* AlH3(N(CH3)3) on Al3Sc(111), mixed Al/Sc termination: rev-vdW-DF2 (remark: some starts fell apart, so it may be short-lived) r_max(Al–H), adsorbate-internal bonds 1.76 Å
* AlH3(N(CH3)3) adsorbed on Al/Ni-terminated NiAl(110) precovered with 3.2 CH2CHCH2 per nm², A = 0.94 nm²: rev-vdW-DF2 r_max(Al–H), adsorbate-internal bonds 1.77 Å
* AlH2(N(CH3)2) adsorbed at the Al-terminated (100) face of RuAl: rev-vdW-DF2 r_max(Al–H), adsorbate-internal bonds 1.75 Å